When the surface reaction Sc(CH3C(CH2)CH3)Br2(ads) → ScBr2(ads) + CH3C(CH2)CH3(ads) on Al3Sc(111) with mixed Al/Sc termination is calculated with harmonic transition-state theory on r²SCAN+rVV10//rev-vdW-DF2 (remark: the same calculation in rev-vdW-DF2 missed its lab check on barriers), the decadic logarithm of the forward rate coefficient in s⁻¹ at 200 °C is 3.4, the decadic logarithm of the forward rate coefficient in s⁻¹ at 300 °C is 4.9, the decadic logarithm of the forward rate coefficient in s⁻¹ at 400 °C is 5.9 and the 300 °C reverse rate constant per site at unit coverages, log10(k/s⁻¹) is 8.5.
When an N vacancy near the interface of SiO2 on the polar faces of GaN (1.3 Å into the GaN from interface 1, the Ga face, (0001), of GaN against SiO2) is calculated with TASK (remark: one site in one model; the defect moves or rebonds away from this site; includes a wider rearrangement of the stack; its rebonding leaves an atom further out short of a bond; the same calculation in HSE06 missed its lab check), the thermodynamic charge transition level ε(+3/+1) referenced to the GaN valence band maximum is 1.33 eV.
When the reaction NiCl* → Ni* + Cl* on Ni-terminated δ-Ni2Si(100) (axes b < a < c) is calculated with harmonic transition-state theory on rev-vdW-DF2 (remark: this method missed its lab check on barriers), the decadic logarithm of the forward rate coefficient in s⁻¹ at 200 °C is 9.9, the decadic logarithm of the forward rate coefficient in s⁻¹ at 300 °C is 10.3, the decadic logarithm of the forward rate coefficient in s⁻¹ at 400 °C is 10.7 and the 300 °C reverse rate constant per site at unit coverages, log10(k/s⁻¹) is 11.5.
When F at an interstitial site in amorphous In-Ga-Zn oxide (In:Ga:Zn = 2:3:1 at. ratio) (site occupied as fluoride at defect charge -1, F lying 2.14 Å from one Zn and 2.20 and 2.29 Å from two In cations, electron chemical potential at the CBM, ½F2 reference state) is calculated with HSE06 (remark: a learned potential made the glass; not checked against measurements; one site in one model), the energy of formation for charge state -1 is -3.49 eV.
When the reaction Ti(NMe2)3* → Ti(NMe2)2* + NMe2* (further dissociation; following Ti(NMe2)4 → Ti(NMe2)3* + NMe2*; the grafted Ti is bonded to three Ru of the surface) on bare Ru(0001) (1.01 nm² cell) is calculated with transition-state theory on r²SCAN+rVV10 (remark: not checked against measurements), the log10 of the rate constant in s⁻¹ at 100 °C is 4.0, the log10 of the rate constant in s⁻¹ at 200 °C is 5.9, the log10 of the rate constant in s⁻¹ at 300 °C is 7.1 and the log10 of the rate constant in s⁻¹ at 400 °C is 8.0.
When the Sb_N defect in α-GaN (charge +1, spin 1/2, about C1 symmetry, nucleus: Ga with 4 N at 1.92 to 1.96 Å, 5.01 Å from the atom with the most spin) is calculated with HSE06 (remark: the isotropic part lacks core polarization), the ⁶⁹Ga principal hyperfine coupling constant (smallest in magnitude) is 6.99 MHz, the middle principal value of A(⁶⁹Ga) by magnitude is 8.26 MHz and the ⁶⁹Ga A-tensor eigenvalue of largest magnitude is 19.9 MHz.
When gaseous C2F5 (name: pentafluoroethyl radical) is calculated with PBE0-D3(BJ)//ωB97X-D3(BJ) (remark: not checked against measurements), the VIE is 10.74 eV, the EA_vert is 0.61 eV and the anion vertical detachment energy is 2.72 eV.
We ran HSE06 on the v_N–v_Si pair in sinoite (N2OSi2) (charge +1, spin 1, about C1 symmetry, nucleus: N with 1 N at 1.40 Å and 2 Si at 1.82 to 1.95 Å, 5.05 Å from the atom with the most spin) and found that its isotropic part of the nitrogen-14 hyperfine tensor is 10.9 MHz, its axial part b of the ¹⁴N hyperfine interaction (A∥ = a_iso + 2b) is 12.4 MHz, its Voronoi atomic spin population ρ is 0.468 electrons, its local s-channel spin population (PAW-sphere projection) is 0.014 electrons and its site-projected net spin of p character (PAW sphere) is 0.311 electrons.
We ran r²SCAN+rVV10 on r²SCAN geometries on an extra Sn atom in fluorosilicate glass (SiOF) with 7% F (charge +1, mean over cells) (remark: not checked against measurements; the glass is a bond-switching model; a lower path may be missing) and found that its diffusion barrier for 10 Å of travel starting at the global-minimum site is 1.02 eV.
When tetragonal (P4mm) BaTiO3(001) sandwiched between short-circuited Al(001) electrodes (16 cation planes thick, ending in TiO2 below and BaO above, fcc Al strained to fit the film, abrupt single-domain model, polarized toward the top interface, polarity named as it started, at the interface that the polarization points away from) is calculated with r²SCAN+rVV10 (remark: not checked against measurements; the film lost most of its polarization as it relaxed; an electrode reconstructed), the area-normalised count of contacts from film oxygen to electrode aluminum is 12.7 per nm², the closest O(film)···Al(electrode) contact is 1.88 angstrom, the average length of interfacial contacts between O atoms of the film and Al atoms of the electrode is 1.88 angstrom, the area-normalised count of contacts from film titanium to electrode aluminum is 25.4 per nm², the closest Ti(film)···Al(electrode) contact is 2.90 angstrom and the average length of interfacial contacts between Ti atoms of the film and Al atoms of the electrode is 2.90 angstrom.
When a Pca2_1 Hf0.5Zr0.5O2 (001) slab in vacuum (6 cation layers) (polar axis c, Hf and Zr in alternate planes, at +3% biaxial strain, with 1 × (OH⁻ added on the positive face and H⁺ added on the negative face) per 28 Å² cell) is calculated with one-shot HSE06 on r²SCAN+rVV10 orbitals and geometries (remark: this method missed its lab check; sensitive to the arrangement of H; the k-mesh can miss a band edge), the bulk-referenced IP on the positive side of the polarization is 7.66 eV and the ionisation energy from the bulk band edge (polarisation's negative face) is 6.96 eV.
When one H2 molecule in a-Si:H with C_H = 10 at.% (simulation cell: H12Si108) (static, min.-energy site, 1 cell, d(center–nearest atom) = 2.32 Å in pristine glass, min. contact d(H···H) = 2.17 Å) is calculated with r²SCAN+rVV10 (remark: a learned potential made the glass), the total Bader charge of the molecule is -0.03 e, the guest molecule bond length is 0.750 angstrom, the largest single-atom displacement of the glass network is 0.06 angstrom and the deformation energy of the glass is 0.01 eV.
When a Ga atom (neighbours O at 1.78, 1.80 and 1.81 Å; nearest metal In at 2.99 Å; 1.8 Å from the defect) at an O vacancy (charge +1; the missing O was bonded to 1 In and 2 Ga; nearest metals Ga at 1.8 Å, Ga at 1.8 Å, In at 2.3 Å, Zn at 3.1 Å and Ga at 3.4 Å) in amorphous In-Ga-Zn-O (In:Ga:Zn = 1:1:2) is calculated with LAK on r²SCAN geometries (remark: not checked against measurements; a learned potential made the glass; the isotropic part lacks core polarization; this form is never the stable one in HSE06), the ⁶⁹Ga Fermi-contact hyperfine constant is 405 MHz, the principal value of A(⁶⁹Ga) with the smallest magnitude is 360 MHz, the ⁶⁹Ga hyperfine coupling A_yy (intermediate-magnitude principal value) is 362 MHz and the principal ⁶⁹Ga HFCC (largest in magnitude) is 494 MHz.
When the B_Si–P_Si pair in quartz (O2Si) [P3221] (charge 0, atom: P with 4 O at 1.46 to 1.58 Å, part of the defect) is calculated with r2SCAN, the P Bader charge q (ground state) is 3.76 e.
When the oxidative addition reaction Co(CH2CHCH2)(CO)2 + HCl → CoH(CH2CHCH2)Cl(CO)2 in the gas phase is calculated with ωB97X-D3(BJ) (remark: a species has a lower, rearranged form; the path may end in a higher isomer of the product), the Cl–H distance in the product (broken bond) is 3.74 angstrom, the Cl–H Mayer bond order in the product (broken bond) is 0.03, the product Co-Cl bond length (bond formed by the reaction) is 2.30 angstrom, the Mayer bond order (MBO) of the newly formed Co–Cl bond in the product is 0.81, the product Co-H bond length (bond formed by the reaction) is 1.45 angstrom and the Mayer bond order (MBO) of the newly formed Co–H bond in the product is 0.82.
We ran ωB97M-V//PBE0-D3(BJ) on the gas-phase reaction TiEt(NMe2)3 → TiH(NMe2)3 + C2H4 (remark: not checked against measurements) and found that its ΔH‡ (298 K), one step is 159.7 kJ/mol, its ΔG^‡ for one step at 298 K, 1 bar is 163 kJ/mol, its ΔG^‡ for one step at 500 K, 1 bar is 166 kJ/mol and its ΔG^‡ for one step at 700 K, 1 bar is 168 kJ/mol.
We ran LDA on w-GaN:In with In at 16.7% of cation sites ((0001) thin film under -2% biaxial strain, one quasirandom Ga40In8N48 supercell, monodomain state) (remark: not checked against measurements) and found that its elastic stiffness constant C11 is 364 GPa, its elastic stiffness constant C12 is 162 GPa, its elastic stiffness constant C13 is 112 GPa, its elastic stiffness constant C33 is 412 GPa and its elastic stiffness constant C44 is 82 GPa.
We ran rev-vdW-DF2 on As in place of one Si atom 2.1 Å below the Ru/Si-terminated CsCl-type RuSi(110) surface and found that its height of the arsenic atom over the uppermost atoms of the pristine surface is -2.06 angstrom, its off-site displacement of As is 0.05 angstrom, its d_min(As–Ru) is 2.44 angstrom, its d_min(As–Si) is 2.96 angstrom, its QTAIM charge of As is 0.19 e and its largest shift in a host atom's position is 0.11 angstrom.
When the reaction Si2H6* → SiH3SiH2* + H* on Si-terminated MnP-type RhSi(011) (axes b < a < c) is calculated with RPBE//rev-vdW-DF2 (remark: no saddle, as the path falls straight to the products), the barrier along the proposed path, relative to the adsorbed reactant is 0.07 eV and the maximum energy along the proposed reaction path, relative to the gas-phase reactant is 0.15 eV.
We ran r²SCAN+rVV10 on the ligand transfer F* + Hhfac → hfac* + HF, which hands hfac to a top Hf atom (originally bonded to 6 F) on amorphous HfOF2 (lateral cell area of 1.39 nm²) (remark: this method missed its lab check on barriers; a higher saddle may lie on the way; one site of one small amorphous model; the barrier may be largely the molecule's release from another site) and found that its intrinsic barrier from the adsorbed state is 1.37 eV, its transition-state energy relative to the separated reactants is -0.48 eV, its reverse activation barrier relative to the adsorbed products is 0.30 eV and its overall activation barrier including product desorption (maximum energy increase from any state to a subsequent one) is 1.72 eV.
When a periodically repeated stack of (001)-oriented TiO2 and HfO2 layers on a common anatase lattice (fully relaxed P21/m cell, repeat of 2 + 2 cation layers) is calculated with r²SCAN+rVV10 (remark: not checked against measurements), the O weight at the valence band maximum (VBM) is 0.96, the fraction of Ti character at the bottom of the conduction band is 0.92 and the fraction of O character at the bottom of the conduction band is 0.08.
When an inhibitor layer of butanethiol (bound by BuSH → C4H9S* + H*) on clean CoSi2(111) whose top three atomic planes are Si, Co and Si, in that order (lateral cell area: 1.10 nm²) is calculated with RPBE//r²SCAN+rVV10 (remark: r2SCAN+rVV10 missed its lab check on layers' densities and losses), the mean reaction energy of the molecules added between 0 and 0.9 per nm² is -1.09 eV, the mean reaction energy of the molecules added between 0.9 and 1.8 per nm² is -0.88 eV, the mean reaction energy of the molecules added between 1.8 and 2.7 per nm² is -0.49 eV, the mean reaction energy of the molecules added between 2.7 and 3.6 per nm² is 0.10 eV and the mean reaction energy of the molecules added between 3.6 and 4.6 per nm² is 0.51 eV.
When migration of atomic oxygen out toward the Al-terminated (001) face of θ-phase CuAl2 (1.4 O atoms/nm², from the lowest-energy site at a depth of 2.15–5 Å to the lowest-energy site within 2.15 Å below the surface) is calculated with rev-vdW-DF2 (remark: not checked against measurements), the energy barrier for the entire pathway, neglecting zero-point vibrational energy is 1.15 eV, the zero-point vibrational energy (ZPVE) correction to the barrier height is -0.02 eV and the attempt frequency at 300 °C is 9.4e+12 s⁻¹.
We ran r²SCAN+rVV10 on an I atom (bonded to 3 Ir of the surface) of reacted HI (split into I (on Ir) and H (on Ir)) on bare Ir(111) (coverage 0.98 per nm²) (remark: other products may be lower) and found that its d_min(I_ads–Ir_surf) is 2.68 angstrom, its longest I–Ir bond length to the surface is 2.71 angstrom and its height along the surface normal, measured from the adsorbate-free slab's topmost heavy atom is 2.2 angstrom.